## CuSbS (Pmn21), on the lattice of CuSbSe
DFT (LDA) results
DOS near E_F (about ±0.2 eV): 0.348 states/eV per atom

## L12 Pt3Sn
SCAN results
DOS near E_F (about ±0.2 eV): 0.294 states/eV per atom
average Fermi velocity: 3.370 10⁵ m/s

## Hf4BP3 (Pm-3m), under 6 GPa
HSE12s results
calculated bandgap: 0.00 eV

## CH4 (I-43m), at 0.5 GPa
HSE06+D3 results
remark: without LO-TO splitting
highest Γ-point phonon frequency: 3173 cm^-1

## CoAl4Ni2Cu (P4mm)
DFT-HSE06 results
formation enthalpy: -0.57 eV/atom

## ZnSnO3 (R32)
PBEsol+D3(BJ) results
frequency of the lowest Γ-point optical mode (negative values denote imaginary frequencies): 119.5 cm^-1

## Ru2CoNiSi4 (Cmmm), biaxially strained by +1.5% in the (010) plane, cell otherwise fixed
SevenNet-0 (machine-learned potential) results
strain energy: 7.592 meV per atom
average in-plane stress (tensile positive): 6.539 GPa

## Hf2ZrCo (Cmc21), -2.4% uniaxial strain along [100], other dimensions held
DFT-HSE06 results
calculated bandgap: 0.00 eV

## CuAgAl2S3Te (P1), P1 order with 50% unlike pairs
PET-OMat-S (machine-learned potential) results
energy relative to the P1 ordering with 67% unlike pairs: 45.19 meV per atom

## KFeO3 (Pm-3m), parallel spins
DFT-PBEsol results
calculated bandgap: 0.00 eV

## Y5As4Te (Immm)
PET-OMat-S (machine-learned potential) results
VRH shear modulus G: 46.67 GPa
Young's modulus E in the Hill approximation: 115.0 GPa
Poisson's ratio (Hill): 0.232
polycrystalline longitudinal sound velocity: 4.867 km s⁻¹
transverse elastic wave velocity in the polycrystal: 2.876 km s⁻¹
Debye temperature (elastic): 321.6 K

## MgAgCl3 (P-31m)
DFT-r2SCAN results
formation enthalpy: -1.51 eV/atom

## NbIr2 (C2/m)
DFT-HSE06 results
formation enthalpy: -0.51 eV/atom

## Nb3Pt4 (I4/mmm)
DFT-r2SCAN results
theoretical density: 15.14 g/cm³
mean nearest-neighbour distance: 2.726 Å
unit cell dimension a: 3.382 Å
c-axis length: 20.32 Å
avg. 1NN shell distance (Nb site): 2.953 Å

## Mo2TaVSe8 (Pmm2)
DFT (LDA) results
magnetic moment: 0.00 μ_B/atom

## ordered ScAs0.5Sb0.5 (P4/mmm), ordering with P2/m symmetry, 67% of pairs unlike
optPBE-vdW results
DOS near E_F (about ±0.4 eV): 0.168 states/eV per atom